DFT results

| formula | space group | method | atomic volume [Å3/atom] |
|---|---|---|---|
| PbCu₁₆Cd₈Si₈Te₇S₂₄ | Cm | r2SCANh | 21.1 |